Computed values

With PBEsol, we obtain for the neutral point defect N_Al (site 2 of 2) in ScAl2N3 in P3m1, No. 156 (24-atom supercell) an average outward displacement of the defect's nearest neighbors of 0.018 Å and a largest atomic shift in the host crystal of 0.315 Å.